Simulation summary

Compound; Case; Functional; Remark; Standard Gibbs energy change at 25 °C [kJ/mol]
aqueous conversion of [Pd(SO4)(OH)(H2O)2]⁻ (square planar, singlet, ligand bound by 1 sulfuryl O) to [Pd(SO4)(OH)(H2O)]⁻ (square planar, singlet, ligand bound by 2 sulfuryl O); "balanced by liquid water; ligand, in any protonation state: sulfate"; PBE0-D3(BJ)/SMD//B3LYP-D4 with no outer waters; not checked against measurements; 2.6